compound  system  theory  remark  core-level C 1s binding energy (from the vacuum level of the adsorbate-free surface, calibrated to one measured line) [eV]
α-cristobalite SiO2(101) with 4.9 single silanols per nm²  C atom (in a molecule with no bond to the surface; bonded to 3 H and C; one of 6 alike) of intact adsorbed 2,2,6,6-tetramethyl-3,5-heptanedione (enol), coverage 0.61 per nm²  r2SCAN ΔSCF on r2SCAN+rVV10 geometries  its lab check passed, but had no case like this  290.27